Calculated properties

compound  symmetry  method  result
KAgO  No. 139  an optimally tuned hybrid (PBE-based, with a spin-orbit correction)  calculated difference between the minimum direct gap and the fundamental gap with the optimally tuned hybrid functional 0.00 eV
tellurium dioxide  No. 43  an optimally tuned hybrid (PBE-based, with a spin-orbit correction)  calculated difference between the minimum direct gap and the fundamental gap with the optimally tuned hybrid functional 0.59 eV
Li4ZnAs2  R3m  an optimally tuned hybrid (PBE-based, with a spin-orbit correction)  calculated difference between the minimum direct gap and the fundamental gap with the optimally tuned hybrid functional 0.00 eV
RbLiPb2Te3  No. 160  an optimally tuned hybrid (PBE-based, with a spin-orbit correction)  calculated difference between the minimum direct gap and the fundamental gap with the optimally tuned hybrid functional 0.03 eV
InBr  Cmcm  an optimally tuned hybrid (PBE-based, with a spin-orbit correction)  calculated difference between the minimum direct gap and the fundamental gap with the optimally tuned hybrid functional 0.34 eV
CsTlSb2O4  No. 5  an optimally tuned hybrid (PBE-based, with a spin-orbit correction)  calculated difference between the minimum direct gap and the fundamental gap with the optimally tuned hybrid functional 0.45 eV
sodium tin bromide  No. 161  an optimally tuned hybrid (PBE-based, with a spin-orbit correction)  calculated difference between the minimum direct gap and the fundamental gap with the optimally tuned hybrid functional 0.02 eV
CsMoO3(IO3)  Pna21  an optimally tuned hybrid (PBE-based, with a spin-orbit correction)  calculated difference between the minimum direct gap and the fundamental gap with the optimally tuned hybrid functional 0.00 eV
ScSBr  Pmmn  an optimally tuned hybrid (PBE-based, with a spin-orbit correction)  calculated difference between the minimum direct gap and the fundamental gap with the optimally tuned hybrid functional 0.01 eV
cubic cadmium peroxide  -  an optimally tuned hybrid (PBE-based, with a spin-orbit correction)  calculated difference between the minimum direct gap and the fundamental gap with the optimally tuned hybrid functional 0.03 eV
beryllium titanate  No. 63  an optimally tuned hybrid (PBE-based)  calculated difference between the minimum direct gap and the fundamental gap with the optimally tuned hybrid functional 0.02 eV; tuned percentage of short-range HF exchange 24.9 %; spread of the Wannier function used for tuning 1.03 Å²
Li2LaO2(OH)  No. 11  an optimally tuned hybrid (PBE-based, with a spin-orbit correction)  calculated difference between the minimum direct gap and the fundamental gap with the optimally tuned hybrid functional 0.27 eV
calcium nitride chloride  No. 166  an optimally tuned hybrid (PBE-based)  calculated difference between the minimum direct gap and the fundamental gap with the optimally tuned hybrid functional 0.00 eV; tuned percentage of short-range HF exchange 18.1 %; spread of the Wannier function used for tuning 2.15 Å²
Al5AsO9  Cmc21  an optimally tuned hybrid (PBE-based, with a spin-orbit correction)  calculated difference between the minimum direct gap and the fundamental gap with the optimally tuned hybrid functional 0.11 eV
RbI2  No. 2  an optimally tuned hybrid (PBE-based, with a spin-orbit correction)  calculated difference between the minimum direct gap and the fundamental gap with the optimally tuned hybrid functional 0.00 eV
ZrO(SO4)  I-4m2  an optimally tuned hybrid (PBE-based, with a spin-orbit correction)  calculated difference between the minimum direct gap and the fundamental gap with the optimally tuned hybrid functional 0.00 eV
K2TeS2  No. 36  an optimally tuned hybrid (PBE-based, with a spin-orbit correction)  calculated difference between the minimum direct gap and the fundamental gap with the optimally tuned hybrid functional 0.10 eV
NaAgS  No. 129  an optimally tuned hybrid (PBE-based, with a spin-orbit correction)  calculated difference between the minimum direct gap and the fundamental gap with the optimally tuned hybrid functional 0.00 eV
Li2ThN2  No. 164  an optimally tuned hybrid (PBE-based, with a spin-orbit correction)  calculated difference between the minimum direct gap and the fundamental gap with the optimally tuned hybrid functional 0.20 eV
defect chalcopyrite mercury thiogallate  No. 82  an optimally tuned hybrid (PBE-based, with a spin-orbit correction)  calculated difference between the minimum direct gap and the fundamental gap with the optimally tuned hybrid functional 0.00 eV
Ba4(O2)Br6  P63mc  an optimally tuned hybrid (PBE-based, with a spin-orbit correction)  calculated difference between the minimum direct gap and the fundamental gap with the optimally tuned hybrid functional 0.00 eV
NaAgRe2O8  I-4  an optimally tuned hybrid (PBE-based, with a spin-orbit correction)  calculated difference between the minimum direct gap and the fundamental gap with the optimally tuned hybrid functional 0.04 eV
Sr3Au2O6  Pmmm  an optimally tuned hybrid (PBE-based, with a spin-orbit correction)  calculated difference between the minimum direct gap and the fundamental gap with the optimally tuned hybrid functional 0.00 eV
Sb3AsO6  P-1  an optimally tuned hybrid (PBE-based, with a spin-orbit correction)  calculated difference between the minimum direct gap and the fundamental gap with the optimally tuned hybrid functional 0.00 eV